DFT results

We ran LAK on AlCuTi4 in P4/mmm (+1.5% biaxial strain in the (110) plane) and found that its density of states within about 0.2 eV of the Fermi level is 0.783 states/eV per atom. When CN in P63mc is calculated with MS-PBEl, the density of states within about 0.2 eV of the Fermi level is 0.405 states/eV per atom, the mean Fermi velocity is 5.565 10⁵ m/s and the energy relative to the Pnnm structure is 1799 meV/atom.